Simulation summary

At the ωB97M-V//r2SCAN+rVV10 level, the reaction Al* + 3 F* + 3 Sn(acac)2(g) → Al vacancy + Al(acac)3(g) + 3 SnF(acac)(g) at a top Al atom (originally bonded to 5 F) on five-coordinate site of α-AlF3(01-12) (1.92 nm² surface cell) (remark: r2SCAN+rVV10 missed its lab check on which materials etch) shows an overall reaction energy per atom removed of 3.68 eV. At the DFT-r2SCAN level, an O atom (bonded to 5 In; 2.93 Å from the defect) at interstitial H (charge -1; as a hydroxyl; nearest metals In at 2.6 Å, In at 2.7 Å, In at 2.8 Å, In at 2.9 Å and In at 2.9 Å) in amorphous ternary oxide containing indium and zinc in a mole ratio of 5 to 1 (remark: not checked against measurements; a learned potential made the glass; it may ionize in a larger cell; metals trap two of the electrons, and in HSE06 such forms are almost never as stable as charge +1; includes a lasting rearrangement of the glass; without the cell's charged background, about 0.2 eV higher per unit of positive charge; with the core hole its sign may differ) shows an initial-state O 1s binding-energy shift (relative to its element's mean in the defect-free film) of 0.01 eV and an initial-state O 1s binding-energy shift (relative to the same atom without the defect) of 0.00 eV. At the RPBE//r2SCAN+rVV10 level, the reaction Zr* + 4 F* + 2 Hhfac(g) → Zr vacancy + ZrF2(hfac)2(g) + 2 HF(g) at a top Zr atom (originally bonded to 6 F) on β-ZrF4(-111) (1.80 nm² cell) (remark: r2SCAN+rVV10 missed its lab check on which materials etch) shows an overall reaction energy per atom removed of 0.94 eV. At the rev-vdW-DF2//r2SCAN+rVV10 level, tetraisopropoxohafnium adsorbed on a full inhibitor layer of butanethiol (bound by BuSH → C4H9S* + ½ H2; 6.1 per nm²) on bare Cu(111) (1.48 nm² cell) (remark: not checked against measurements) shows a molecular adsorption energy (negative if bound) of -0.64 eV.